{"formula": "Co1 Nb4 S8 (10-11) surface", "sg": "P63/mmc", "case": "2 S termination above Co, 2 S, 2 S and 4 Nb and, on the other side, 2 S termination above 4 Nb", "xc": "r²SCAN", "γ_avg [J/m^2]": 1.22, "isotropic part of the mean tensile surface stress [N/m]": 0.7}
{"formula": "La3 Sb5 Ti1 (10-11) surface", "sg": "P63/mcm", "case": "TiSb2 termination above La and, on the other side, La termination above Sb", "xc": "r2SCAN+rVV10", "γ_avg [J/m^2]": 1.02, "isotropic part of the mean tensile surface stress [N/m]": 1.4}
{"formula": "Dy1 Fe2 Ge2 (101) surface", "sg": "I4/mmm", "case": "Dy termination above Fe and, on the other side, Fe termination above Ge", "xc": "r²SCAN", "γ_avg [J/m^2]": 1.67, "isotropic part of the mean tensile surface stress [N/m]": -0.2}
{"formula": "Ag2 Cd1 Ge1 Te4 (103) surface", "sg": "I-4", "case": "Te termination above Ge, Te and Cd and, on the other side, Ag termination above Te", "xc": "r2SCAN+rVV10", "γ_avg [J/m^2]": 0.46, "isotropic part of the mean tensile surface stress [N/m]": 0.4}